First-principles data

Task: estimate the PET-OMAD-S (machine-learned potential) result for Sc4HfAl2 (space group R-3m, rhombohedral).
Answer: stiffness matrix element C44 38.48 GPa, ν_VRH 0.288, aggregate compressional wave velocity VP 5.024 km/s, aggregate shear-wave velocity VS 2.743 km/s and ΘD (elastic) 333.4 K

Q: What does PET-MAD-S 1.6 (machine-learned potential) give for a neutral Ca vacancy (site 2 of 2) in Ca3YHf2As6 (space group C2/m) (36-atom cell, from the pure elements)?
A: The defect formation energy is 5.10 eV.

Task: estimate the WC result for the (100) W3Mo surface (space group P4/nmm, tetragonal) (9.4 Å film).
Answer: average DOS within approximately ±0.2 eV of the Fermi level 1.062 states/eV per atom

Task: estimate the HISS result for a (10-10)-cut slab of Cs2CaCdI6 (about 7 Å thick, with Br for the outermost I).
Answer: electron affinity 2.10 eV

Task: estimate the MS-PBEl result for the (100) surface of BaAsF (space group Cmcm) (8.9 Å film).
Answer: work function φ 2.27 eV

Task: estimate the PBEsol+U result for a (010)-cut slab of Zr2O (about 8 Å thick).
Answer: average DOS within approximately ±0.2 eV of the Fermi level 1.210 states/eV per atom

Q: What does r2SCAN+D3(BJ) give for the (010) BeZnSe2 surface (space group Pmc21, orthorhombic) (13.2 Å film)?
A: The VBM depth below vacuum is 5.88 eV.

Task: estimate the r2SCAN meta-GGA result for MgCdTe2 (space group I-42d, tetragonal).
Answer: incompressibility 39 GPa

Q: What does DFT (PBEsol) give for the (100) ScZrS surface (space group P4/nmm, tetragonal) (9.0 Å film)?
A: The work function φ is 3.32 eV.

Task: estimate the r2SCAN meta-GGA result for V2MnRu3 (space group P4/mmm, tetragonal) (remark: not the ground state).
Answer: aggregate shear-wave velocity VS 3.413 km/s and ΘD (elastic) 475.0 K

Q: What does OFR2 give for iron replacing copper (FeCu) in chalcopyrite CuBSe2 (1 in 8) (remark: doubtful: it includes the strain energy of another functional's geometry)?
A: The ΔE_sub is 0.79 eV.

Task: estimate the vdW-DF3-opt2 result for MgBi2 (space group C2/m, monoclinic) (remark: doubtful: it includes the strain energy of another functional's geometry).
Answer: E_f -0.06 eV atom⁻¹

Q: What does r2SCAN meta-GGA give for the (001) SrNiO3 surface (space group Pnma, orthorhombic) (8.0 Å film)?
A: The average DOS within approximately ±0.2 eV of the Fermi level is 0.447 states/eV per atom, the spin polarization near the Fermi level is -51.73 % and the largest local spin magnetic moment μ_spin is 0.631 μ_B.

Q: What does DFT (PBEsol) give for the (110) surface of TaAu2Cu (space group P4mm) (6.1 Å film)?
A: The surface energy σ is 1.78 J m-2.

Q: What does SevenNet-0 (machine-learned potential) give for the (110) surface of Ag2PdSnF8 (space group P-1) (3.7 Å film) (remark: doubtful)?
A: The surface energy σ is 0.09 J m-2.

Q: What does MACE-MPA-0 (machine-learned potential) give for chromium replacing molybdenum (CrMo) (next to 6 Se) in NbMo3Se4Te4 (space group P3m1, trigonal) (1 in 9) (remark: doubtful: it includes the strain energy of another functional's geometry)?
A: The ΔE_sub is 0.85 eV.

Q: What does HSE06 hybrid DFT give for a (001)-cut slab of Nb3WMo2 (about 14 Å thick ({110} on the underlying cubic axes), with Ta for the outermost Mo)?
A: The work function φ is 4.79 eV.

Q: What does r2SCAN meta-GGA give for selenium replacing nitrogen (SeN) in Mg3AuN (space group Pm-3m, cubic) (1 in 8)?
A: The lattice constant a is 4.315 Å, the doped-site bond distance d_avg, averaged over the 6 nearest neighbours is 2.480 Å and the change in average atomic volume is 6.356 %.

Task: estimate the r2SCAN meta-GGA result for a neutral palladium-site vacancy (v_Pd) in V3Mo2Pd (space group P4/mmm, tetragonal) (24-atom cell).
Answer: average DOS within approximately ±0.4 eV of the Fermi level 0.903 states/eV per atom

Q: What does r2SCAN meta-GGA give for TaV3O10 (space group P1)?
A: The E_f is -2.62 eV atom⁻¹.

Task: estimate the r2SCAN+SOC result for the (110) TiNbVIr surface (space group F-43m, cubic) (8.7 Å film).
Answer: average DOS within approximately ±0.2 eV of the Fermi level 0.934 states/eV per atom

Q: What does HSE06 hybrid DFT give for iron replacing chromium (FeCr) in BaCrS2 (space group P4/nmm, tetragonal) (1 in 8) (remark: doubtful: it includes the strain energy of another functional's geometry)?
A: The ΔE_sub is 0.36 eV.

Task: estimate the PET-MAD-S 1.6 (machine-learned potential) result for a neutral zirconium-on-iridium antisite (ZrIr) in Zr4IrGa (space group P4/mcc, tetragonal) (24-atom cell, from the pure elements).
Answer: defect formation energy 3.08 eV

Q: What does TM give for the (100) RbMgSb surface (space group P4/nmm, tetragonal) (21.8 Å film)?
A: The electron affinity is 2.39 eV.

Task: estimate the r2SCAN meta-GGA result for a neutral scandium-site vacancy (VSc) (6-fold site) in Sc2CoSi2 (space group C2/m, monoclinic) (30-atom cell).
Answer: average DOS within approximately ±0.4 eV of the Fermi level 0.574 states/eV per atom

Task: estimate the HSE06 hybrid DFT result for a neutral antimony-site vacancy (VSb) in a sheet of GaAl3N3Sb (32-atom cell) (remark: doubtful).
Answer: average DOS within approximately ±0.4 eV of the Fermi level 0.118 states/eV per atom

Q: What does DFT-LDA give for the (001) SrFeN2 surface (space group P21/c, monoclinic) (12.3 Å film)?
A: The average DOS within approximately ±0.2 eV of the Fermi level is 0.544 states/eV per atom.

Q: What does r2SCAN meta-GGA give for the (100) surface of ScRhAu2 (space group I4/mmm) (5.8 Å film)?
A: The work function φ is 4.52 eV.

Q: What does r2SCAN meta-GGA give for HfZr6Ti5Fe2Se4 (space group Cm, monoclinic)?
A: The E_f is -0.63 eV atom⁻¹.

Q: What does DFT (PBEsol) give for a neutral P vacancy (site 1 of 2) in BaCdP2O7 (space group P-1) (44-atom cell)?
A: The M_tot per cell is 1 μ_B and the largest local spin magnetic moment μ_spin is 0.307 μ_B.

Q: What does DFT-LDA give for Ru substituting for Pb in galena (PbS) (space group Fm-3m) (1 in 16)?
A: The calculated maximum bandgap in the neighbourhood of the Fermi energy is 0.536 eV and the calculated ε(lowest unoccupied) − ε(highest occupied) is 0.000 eV.
As measured, undoped PbS (Fm-3m) has a band gap of 0.41 eV (direct).

Task: estimate the vdW-DF2 result for scandium replacing hafnium (ScHf) in BaB2HfO6 (space group R-3, rhombohedral) (1 in 4) (remark: doubtful: the moment doesn't fit the electron count, so bands are partly filled on this k-mesh).
Answer: M_tot per cell 0.848 μ_B and largest local spin magnetic moment μ_spin 0.068 μ_B